DFT results

Calculations on V_As near the Al₂O₃/As-terminated In₀.₅Ga₀.₅As(001) interface (3.8 Å deep in In₀.₅Ga₀.₅As, measured from interface 1 (upper As-terminated (001) face of In₀.₅Ga₀.₅As against Al₂O₃), 2 Ga + 2 In neighbours) with DFT-r2SCAN (remark: one site in one model; one charge is only metastable; the defect moves or rebonds away from this site; includes a wider rearrangement of the stack; not converged with the cell's size; the same calculation in HSE06 missed its lab check) yield a (-1/-3) charge transition level above the VBM of In₀.₅Ga₀.₅As of 0.33 eV.

With DFT-r2SCAN, we obtain for an As vacancy in the interfacial region of pseudomorphic In₀.₅Ga₀.₅As on InP(001) (In₀.₅Ga₀.₅As side of interface 2, d = 9.6 Å, NN = 2 Ga + 2 In) (remark: one site in one model; one charge is only metastable; not converged with the cell's size; the same calculation in HSE06 missed its lab check) a (+1/-1) charge transition level above the VBM of In₀.₅Ga₀.₅As of 0.49 eV, a (0/-1) charge transition level above the VBM of In₀.₅Ga₀.₅As of 0.46 eV and a (-1/-2) charge transition level above the VBM of In₀.₅Ga₀.₅As of 0.86 eV.